(110) Pd3Zr3Sb4 surface (I-43d, cubic) by DFT (r2SCAN) (remark: on (110), nearest to Pd and Zr) -> energy of CH4's fragments side by side in r2SCAN 0.07 eV
(001) TiZr2Mg2 surface (I4/mmm, tetragonal) by DFT (r2SCAN) (remark: on (001), C next to Mg, H to Zr) -> energy of CH4's fragments side by side in r2SCAN 0.32 eV
Mg2PN3 (Cmc21), (100) surface by DFT (r2SCAN) (remark: on (100), C next to Mg, H to N) -> energy of CH4's fragments side by side in r2SCAN 0.07 eV
(0001) Zn16AuDy2 surface (R3m, rhombohedral) by DFT (r2SCAN) (remark: on the DyZn3 side of (0001), next to Dy and Zn) -> energy of CH4's fragments side by side in r2SCAN -0.02 eV
SmPt2Zn3 (P6/mmm), (10-10) surface by DFT (r2SCAN) (remark: on the SmZn side of (10−10), next to Sm and Zn) -> energy of CH4's fragments side by side in r2SCAN -0.52 eV
(10-1) CoK2O2 surface (P2_1/c, monoclinic) by DFT (r2SCAN) (remark: on (10−1), C next to Co, H to O) -> energy of CH4's fragments side by side in r2SCAN 0.56 eV
(11-20) Ca9Ge5 surface (P6_3/m, hexagonal) by DFT (r2SCAN) (remark: on (11−20), C next to Ca, H to Ge) -> energy of CH4's fragments side by side in r2SCAN -0.30 eV
(01-15) Ga4Co2Tc surface (R-3m, rhombohedral) by DFT (r2SCAN) (remark: on (01−15), C next to Co and Tc, H to Co) -> energy of CH4's fragments side by side in r2SCAN 0.62 eV
(110) chalcopyrite copper gallium ditelluride surface by DFT (r2SCAN) (remark: on (110), C next to Ga, H to Te) -> energy of CH4's fragments side by side in r2SCAN 0.63 eV
(112) AlZn2CaSi surface (I4mm, tetragonal) by DFT (r2SCAN) (remark: on the Al side of (112), next to Al and Ca) -> energy of CH4's fragments side by side in r2SCAN -0.38 eV
CuSe2 (Pnnm), (101) surface by DFT (r2SCAN) (remark: on (101), C next to Cu, H to Se) -> energy of CH4's fragments side by side in r2SCAN 1.95 eV
(110) Ni3Hf3Sb4 surface (I-43d, cubic) by DFT (r2SCAN) (remark: on (110), C next to Hf, H to Hf and Ni) -> energy of CH4's fragments side by side in r2SCAN -0.31 eV
(210) VHfAs surface (Pnma, orthorhombic) by DFT (r2SCAN) (remark: on (210), next to Hf and V) -> energy of CH4's fragments side by side in r2SCAN -1.19 eV
(001) Al2Os2GdB surface (P4/mmm, tetragonal) by DFT (r2SCAN) (remark: on (001), next to Al and Gd) -> energy of CH4's fragments side by side in r2SCAN -1.31 eV
(001) Rh8ScThB8 surface (P-4m2, tetragonal) by DFT (r2SCAN) (remark: on (001), nearest to B and Th) -> energy of CH4's fragments side by side in r2SCAN 0.09 eV
TiNbAs (Pnma), (210) surface by DFT (r2SCAN) (remark: on (210), next to Nb and Ti) -> energy of CH4's fragments side by side in r2SCAN -1.33 eV
(001) C54-titanium disilicide surface by DFT (r2SCAN) (remark: on (001), C next to Ti, H to Si and Ti) -> energy of CH4's fragments side by side in r2SCAN 0.40 eV
Cu2InGaS4 (I-42m), (001) surface by DFT (r2SCAN) (remark: on (001), C next to Cu, H to S) -> energy of CH4's fragments side by side in r2SCAN 2.03 eV
(0001) Rh3Ni3MgP4 surface (P-6m2, hexagonal) by DFT (r2SCAN) (remark: on the MgRh3P side of (0001), C next to Mg and Rh, H to Rh) -> energy of CH4's fragments side by side in r2SCAN -0.04 eV
(10-10) Zn2Mg3Ac surface (P6/mmm, hexagonal) by DFT (r2SCAN) (remark: on the AcMg side of (10−10), next to Ac and Mg) -> energy of CH4's fragments side by side in r2SCAN -0.51 eV
Sc12Co6In (Im-3), (110) surface by DFT (r2SCAN) (remark: on (110), next to Co and Sc) -> energy of CH4's fragments side by side in r2SCAN -1.03 eV
(111) Ga2FeMn surface (P4/mmm, tetragonal) by DFT (r2SCAN) (remark: on (111), C next to Fe and Mn, H to Fe, Ga and Mn) -> energy of CH4's fragments side by side in r2SCAN 0.74 eV
(0001) Al4Hf2C5 surface (R-3m, rhombohedral) by DFT (r2SCAN) (remark: on (0001), C next to Al, H to C) -> energy of CH4's fragments side by side in r2SCAN 0.68 eV
(110) CsCl-type zirconium cobalt surface by DFT (r2SCAN) (remark: on (110), next to Co and Zr) -> energy of CH4's fragments side by side in r2SCAN -1.10 eV
(001) Ga3Cu7La2 surface (P2/m, monoclinic) by DFT (r2SCAN) (remark: on the LaGa side of (001), C next to La, H to Cu and La) -> energy of CH4's fragments side by side in r2SCAN 0.22 eV
(110) chalcopyrite cadmium tin diarsenide surface (I-42d, tetragonal) by DFT (r2SCAN) (remark: on (110), C next to Sn, H to As) -> energy of CH4's fragments side by side in r2SCAN -0.08 eV
(221) Ni5Mn3 surface (Cmmm, orthorhombic) by DFT (r2SCAN) (remark: on (221), next to Mn and Ni) -> energy of CH4's fragments side by side in r2SCAN -0.33 eV
Ba5Bi3O (I4/mcm), (100) surface by DFT (r2SCAN) (remark: on (100), C next to Ba, H to Bi) -> energy of CH4's fragments side by side in r2SCAN 0.91 eV
(114) Ga5Mn2Hf surface (I4/mmm, tetragonal) by DFT (r2SCAN) (remark: on (114), C next to Mn, H to Ga and Mn) -> energy of CH4's fragments side by side in r2SCAN 0.51 eV
(001) CoMg3Sc2 surface (P4/mmm, tetragonal) by DFT (r2SCAN) (remark: on the first side of (001), C next to Mg, H to Sc) -> energy of CH4's fragments side by side in r2SCAN 0.40 eV
BaCu2GeS4 (P3121), (10-14) surface by DFT (r2SCAN) (remark: on (10−14), C next to Ba and Cu, H to S) -> energy of CH4's fragments side by side in r2SCAN 0.93 eV
(001) Dy5Si2B8 surface (P4/mbm, tetragonal) by DFT (r2SCAN) (remark: on the Dy side of (001), nearest to Dy) -> energy of CH4's fragments side by side in r2SCAN -1.54 eV